Formula, System, Theory, Remark, Initial-state In 1s core-level shift (CLS) from the mean In binding energy in the defect-free film [eV], Change in the atom's initial-state In 1s binding energy on introducing the defect [eV]
amorphous In2O3, "In atom (bonded to 5 O; 3.44 Å from the defect) at interstitial H (charge -1; as H on metal; nearest metals In at 1.8 Å, In at 1.9 Å, In at 3.2 Å, In at 3.3 Å and In at 3.4 Å)", DFT (r2SCAN), "not checked against measurements; a learned potential made the glass; usually not the lowest form at this charge; includes a lasting rearrangement of the glass; without the cell's charged background, about 0.2 eV higher per unit of positive charge; with the core hole its sign may differ", 0.32, 0.27